DFT results

compound, space group, case, theory, remark, result
InGaZnO4 with an amorphous structure, -, "O atom (neighbours In at 2.07 Å (which has 5 O), In at 2.11 Å (5 O), In at 2.18 Å (6 O)), quenched, defect-free, sample ID 2, 1 eV broadening applied, energy calibrant: measured ZnO peak", LAK with a full core hole on r²SCAN geometries, such values missed their lab check; a learned potential made the glass, "photon energy at which the O K-edge absorption cross section first reaches 0.25 Mb 531.19 eV; E_centroid (O K-edge XAS, 528–548 eV) 538.21 eV; oxygen K-edge absorption peak energy (1st of 4 peaks) 532.7 eV; O K-edge XAS peak position (peak 2 of 4) 536.4 eV; O K-edge absorption peak energy (3rd of 4 peaks) 539.0 eV; O K-edge XAS peak position (4th of 4 peaks) 543.5 eV"
Al3Zr, I4/mmm, "interstitial Cl, D023 structure", RPBE + defect scattering theory, not checked against measurements; a host atom left its site as it relaxed, Tr(Δρ0)/(3c) (c → 0) 45.7 μΩ cm per at.%
self-trapped holes (a peroxide at charge +2) in amorphous In-Zn oxide (In:Zn = 1:3), -, "on atoms within a few Å of an O site at the top of the valence band, originally bonded to Zn at 1.96 Å, Zn at 2.03 Å, In at 2.17 Å, In at 2.18 Å, Fermi level at the conduction band minimum, against the perfect film", r2SCAN meta-GGA, "a learned potential made the glass; not checked against measurements, and a related check on crystals missed; a single hole may be bound too weakly; one site in one model; a lower form of another sort isn't counted; the holes would rather be in the valence band", energy of formation for charge state +1 1.26 eV
"hydroxyl-terminated α-Al2O3(0001), 15.3 bridging OH per nm²", -, "reaction O-H* + SiH(NMe2)3 → O-SiH(NMe2)2* + HNMe2 (first ligand exchange), surface supercell of 1.37 nm²", r²SCAN+rVV10, -, product-state bond length of the newly formed Si–O bond 1.63 Å
hydroxylated m-HfO2(-111) with terminal and bridging OH coverages of 2.3 and 2.3 nm⁻², -, "surface Hf atom (bonded to 6 O, and to O of the adsorbate; 1.6 Å below the adsorbate-free surface's top heavy atom; one of 2 alike) beside intact adsorbed RuO4, θ = 0.76 nm⁻²", r²SCAN ΔSCF on r²SCAN+rVV10 geometries, "its lab check passed, but had no case like this; its calibration, in a metal, may not carry over; less sure for a transition metal in a compound", Hf 4f7/2 core-electron binding energy (CEBE) from the adsorbate-free substrate's vacuum level on a scale anchored to one measured line 21.30 eV
Mn at the Σ3 (112)[1-10] CTB in BCC Mo, -, "solute in place of Mo, solute density per area 2.74 nm⁻²", LDA + Landauer transport, the same calculation in r2SCAN missed its lab check on pure metals' clean boundaries; the functionals differ widely on the added resistance; what a magnetic solute adds depends strongly on the functional; the functionals differ on the solute's moment; may not be converged, specific resistance of the spin-up channel 1.49 fΩ m²; specific resistance for spin-down electrons 1.29 fΩ m²
unsupported (101) nanosheet comprising 8 cationic layers of orthorhombic Pca21-ZrO2, -, "polar axis along c, 3 H2O adsorbed on each surface per 37 Å² cell", r²SCAN+rVV10, not checked against measurements; it may have no barrier to the lower form; only metastable, "cation-plane spacing d(1–2), numbered inwards from the face at the positive end of the polarisation 1.658 Å; cation-plane spacing d(2–3), numbered inwards from the face at the positive end of the polarisation 1.871 Å; cation-plane spacing d(3–4), numbered inwards from the face at the positive end of the polarisation 1.848 Å; cation-plane spacing d(4–5), numbered inwards from the face at the positive end of the polarisation 1.846 Å; cation-plane spacing d(5–6), numbered inwards from the face at the positive end of the polarisation 1.855 Å; cation-plane spacing d(6–7), numbered inwards from the face at the positive end of the polarisation 1.832 Å"
bare Ru(0001), -, "surface Ru atom (bonded to 9 Ru, and to O and C of the adsorbate; level with the adsorbate-free surface's top heavy atom; one of 2 alike) beside the adsorbed product of the step W(CO)5* → W(CO)4* + CO* (earlier: W(CO)6 dissociates at its bond to CO), coverage 0.99 per nm²", RPBE ΔSCF on r²SCAN+rVV10 geometries, "its lab check passed, but had no case like this; the product may have lower forms", "Ru 3d5/2 binding energy (referenced to the Fermi level, calibrated to one measured line) 279.81 eV; binding energy offset of the ruthenium 3d5/2 photoemission peak from the substrate's own peak -0.18 eV"
a shorted capacitor of polar (Pca21) Hf0.5Zr0.5O2 (001) between Mo(110) electrodes, -, "8 cation planes thick, ordered alloy, bcc Mo strained to fit the film, abrupt single-domain model, polarization counted from cubic fluorite, with 1/2 O added and 1/2 H added for each outermost cation at its top interface, at the bottom electrode", RPBE on r²SCAN+rVV10 geometries, the same calculation in r2SCAN+rVV10 missed its lab check; includes any change in the interface's bonding, ΔΦB for electrons (P away from electrode − P toward electrode) 0.18 eV
amorphous Si3N4 with 4.3 NH2 and 4.3 NH per nm², -, "reaction N-H* + Hf(NO3)4 → N-Hf(NO3)3* + HNO3 at a full inhibitor layer of acetylacetone (enol) (bound by Hacac + NH2* → C5H7O2* + NH3; 3.4 per nm²), less one molecule per cell,, 1.16 nm² cell, gas at 10 Pa", transition-state theory on optB88-vdW//r²SCAN+rVV10, "not checked against measurements; from a constrained structure, not a true saddle; its edge-sharing tetrahedra may be unusually reactive; one patch of a glass that a learned potential made; the slab has a lower form; the true top may be higher; with estimated vibrations", "log10 of the net turnover frequency in s⁻¹ at 150 °C, neglecting competing reactions -19.2; log10 of the net turnover frequency in s⁻¹ at 250 °C, neglecting competing reactions -13.2; log10 of the net turnover frequency in s⁻¹ at 350 °C, neglecting competing reactions -11.3"
polar o-Hf0.5Zr0.5O2 with 18.8% of the cations replaced by Ti, -, "zero stress, single Hf13Zr13Ti6O64 SQS, single domain, axis 1 ∥ long axis, axis 3 ∥ P (fluorite reference)", r²SCAN+rVV10, not checked against measurements, stress-form piezoelectric constant (e33) -2.70 C/m2; stress-form piezoelectric constant (e31) -4.65 C/m2; stress-form piezoelectric constant (e32) -3.07 C/m2; stress-form piezoelectric constant (e15) -0.88 C/m2; stress-form piezoelectric constant (e24) 0.63 C/m2
gaseous ZnF(acac), -, name: (acetylacetonato)fluorozinc, ωB97X-D3(BJ), -, "stockholder (Hirshfeld) charge on Zn 0.62 e; stockholder (Hirshfeld) charge on F -0.41 e; Hirshfeld charge on the 2,4-pentanedionato ligand -0.21 e"
"GeH2(SiH3)-H + OH⁻ (aqueous Ge-H cleavage, SiGe cluster model)", -, "1 M etchant, +3 explicit H2O, direct reaction, no adduct formed", r²SCAN-D4/SMD//B3LYP-D4, this method missed its lab check; the change with temperature is unreliable; ωB97M-V's barriers for Ge and SiGe are far above those from measured etch rates, per-bond log10 TST rate (rate in s⁻¹) for 1 M etchant at T = 80 °C -6.1
the gas-phase reaction GeMe2 → GeMe + Me, -, -, PBE0-D3(BJ), a structure keeps a stray imaginary mode, bond-breaking enthalpy at 298 K 261.7 kJ mol⁻¹; entropy of reaction at 298 K and 1 bar 139 J/(mol K)
gas-phase dissociative electron attachment e⁻ + GeH3(OtBu) → GeH3 + OtBu⁻, -, -, r²SCAN-D4//ωB97X-D3(BJ), not checked against measurements, 0 K thermochemical threshold energy 1.77 eV
Cu, Fm-3m, "step along [1-12] on the (110) surface, unreconstructed, one layer high, from the vicinal (5 3 -1) surface with terraces 4.1 Å wide", r²SCAN+rVV10 on rescaled PBEsol geometries, this method missed its lab check, step formation energy E_step per unit cell along the step 186 meV; E_step per unit length 42.6 meV/Å
gaseous IrO2I, -, name: iododioxoiridium, binary-encounter-Bethe (BEB) theory on Hartree-Fock orbitals with an ωB97M-V threshold, not checked against measurements; Hartree-Fock's electronic state may differ from DFT's, electron-impact ionisation rate coefficient for Maxwellian electrons at kT = 2 eV 2.7e-16 m³/s; electron-impact ionisation rate coefficient for Maxwellian electrons at kT = 3 eV 2.3e-15 m³/s; electron-impact ionisation rate coefficient for Maxwellian electrons at kT = 5 eV 1.5e-14 m³/s; electron-impact ionisation rate coefficient for Maxwellian electrons at kT = 10 eV 7.6e-14 m³/s
C in place of one Ti atom 4.0 Å below the Al-terminated Al3Ti(110) surface, -, C relaxes off the site, RPBE on rescaled rev-vdW-DF2 geometries, the same calculation in rev-vdW-DF2 missed its lab check on pure metals, "substitutional defect formation energy (μ_C from gaseous CH4 minus 2 H2, μ_Ti from bulk solid Ti) 4.55 eV"
aqueous cleavage of the Si-O bond of Si(C2H5)(OH)2-OSiH3 (a cluster model of a low-k film or a silane's monolayer) by water (helped by H3PO4), -, "1 M etchant, 3 more waters treated explicitly, associative channel, distinct from the lowest-lying path found", ωB97M-V/SMD//B3LYP-D4, this method missed its lab check, maximum Gibbs energy rise from the reactants or any minimum to a later transition state at 25 °C 101.5 kJ mol⁻¹
gas-phase reaction NHI2 → NHI + I, -, -, a collision-limit estimate on ωB97M(2)//PBE0-D3(BJ), not checked against measurements, log10 of an upper bound on the high-pressure rate constant in s⁻¹ at 200 °C 1.0; log10 of an upper bound on the high-pressure rate constant in s⁻¹ at 300 °C 3.7; log10 of an upper bound on the high-pressure rate constant in s⁻¹ at 400 °C 5.6
short-circuited capacitor of (001)-oriented monoclinic HfO2 (space group P21/c) with (110)-oriented molybdenum electrodes, -, "8 cation planes thick, clamped to the polar phase's lattice, twofold axis a along the polar phase's long axis, bcc Mo strained to fit the film, abrupt single-domain model, planes counted from an interface, mean of both sides", r²SCAN+rVV10, not checked against measurements, plane-resolved DOS at E = EF in cation plane no. 1 0.10 per eV per cation; plane-resolved DOS at E = EF in cation plane no. 2 0.0042 per eV per cation; plane-resolved DOS at E = EF in cation plane no. 3 0.00028 per eV per cation; plane-resolved DOS at E = EF in cation plane no. 4 1.9e-05 per eV per cation
4H-silicon carbide, -, "copper on the silicon site (CuSi), at a hexagonal (h) Si lattice site, total spin moment 2 μB in the -1 charge state and 1 μB in the -2 charge state", HISS, "such barriers missed their lab check, and real ones can be far lower", Marcus activation energy for electron capture by the defect in charge state -1 1.38 eV
ordered Hf0.5Zr0.5O2, "Pc, no. 7", "C_i migration, an ordered alloy, path: the lowest for long-range travel along one line, charge +4", DFT (PBEsol), a rival form or path lies close; not checked against measurements, "ΔP_min, lowest principal value of the transition-state elastic dipole tensor less the orientational average of the ground-state one (P > 0 for expansion) -9.6 eV; intermediate principal value of the saddle-point elastic dipole tensor relative to the orientation-averaged ground state (positive = expansive) -7.6 eV; highest principal value of the activation elastic dipole tensor (saddle point minus orientation-averaged ground state, positive for expansion) 6.6 eV"
pair of identically oriented InSe monolayers stacked as AbbA BccB, -, "compressed along the stacking direction at 4 GPa, stacking written bottom first, anions in caps", DFT-LDA, not checked against measurements, spacing of the atomic planes bounding the van der Waals gap 2.479 Å; electrostatic potential jump from the vacuum below to the vacuum above -23.4 mV; interlayer shear frequency ωS in the rigid-layer model 25.1 cm⁻¹; ω_LBM (rigid layers) 43.2 cm⁻¹; average electrostatic potential at the top-layer atoms relative to the bottom-layer atoms -24.6 mV
reaction CH3C(O)OOH + SiH4 → CH3COOH + SiH3(OH) in aqueous solution, -, "1 molar in pure water, molecules treated as undissociated, explicit solvent omitted", DLPNO-CCSD(T)/CBS//B3LYP-D4 plus ωB97M-V/SMD solvation, checked against only a few measurements, Gibbs free energy of reaction at 25 °C -425.6 kJ mol⁻¹
zincite (zinc oxide), -, "vacancy–vacancy defect pair (VO–VZn), defect charge of 0", r2SCAN meta-GGA, such values missed their lab check, "ΔEB(O 1s) relative to the perfect crystal (initial state, mean of 2 atoms 2.6 Å from the defect centre) -1.21 eV; initial-state O 1s core-level shift ΔEB with respect to the perfect crystal for the atom at 2.7 Å from the defect centre -1.19 eV; initial-state O 1s core-level shift ΔEB with respect to the perfect crystal for the atom at 3.8 Å from the defect centre 0.39 eV; initial-state O 1s core-level shift ΔEB with respect to the perfect crystal for the atom at 4.1 Å from the defect centre 0.44 eV"
reaction Al(C2H5)3Cl* + ScCp2* → Sc(C2H5)Cp2* + Al(C2H5)2Cl* on Al/Sc-terminated Al3Sc(111), -, -, rev-vdW-DF2, "this method missed its lab check; close to its periodic image, so may depend on the cell's size; only an estimate, as no saddle converged", E_act vs. separately adsorbed reactants 0.64 eV
the first transition state in the aqueous cleavage of the Si-O bond of SiF3-OSi(OSiH3)3 (a cluster model of SiO2) by HF with H3O⁺, -, "3 further explicit waters, etchant at 1 mol/L, its parts already together, associative path; at this point: Si-F forms and H transfer", B3LYP-D4/C-PCM, -, Si–O(leaving group) distance 1.596 Å; magnitude of the imaginary wavenumber 105 cm⁻¹; d(Si–F) of the forming bond 2.365 Å; bond angle between the attacking and departing groups 80 deg
electron-impact ion-pair formation from gas-phase BCl2(NCO) giving BCl(NCO)⁺ and Cl⁻, -, -, CCSD(T)//ωB97X-D3(BJ), not checked against measurements, 0 K thermochemical threshold energy 8.49 eV
hfac* + HCOOH* → Hhfac* + HCOO* on Rh(211), -, "Hhfac: hexafluoroacetylacetone (enol), hfac: hexafluoroacetylacetonate", rev-vdW-DF2, this method missed its lab check, E_act vs. separately adsorbed reactants 0.12 eV
otherwise H-covered Si(001)-2×1, -, "reaction Br* + H* → HBr(g) (recombinative desorption) at the two atoms of one dimer (Ge-Br and Ge-H), 2.36 nm² cell", r²SCAN+rVV10, not checked against measurements, reaction energy with products at infinite separation 2.40 eV; energy of reaction to the adsorbed products (desorption not included) 2.01 eV; E_des of the gaseous product 0.39 eV
amorphous In-Ga-Zn oxide (In:Ga:Zn = 2:1:3), -, "O atom (bonded to 1 Ga and 3 Zn; 2.73 Å from the defect) at interstitial H (charge -1; as H on metal; nearest metals Ga at 1.6 Å, Ga at 2.0 Å, Zn at 2.6 Å, Zn at 3.1 Å and In at 3.3 Å)", LAK on r²SCAN geometries, such values missed their lab check; a learned potential made the glass; usually not the lowest form at this charge, nuclear quadrupole coupling constant C_Q of ¹⁷O 2.19 MHz